Calculated properties

B1WC gives the zinc gallium indium oxide Zn2Ga3InO8 (R-3m) a calculated band gap of 3.52 eV.

GGA-PBEsol predicts that SrNiCuAl intermetallic (R3m) has a lowest optical phonon at the zone centre (negative if imaginary) of 77.81 cm⁻¹, a resistivity from phonons at 300 K (in the basal plane) of 8.835 μΩ cm, a resistivity from phonons at 300 K (along c) of 37.39 μΩ cm, an electron-phonon coupling constant λ of 0.320 and an electrons' mean free path at 300 K of 10.03 nm.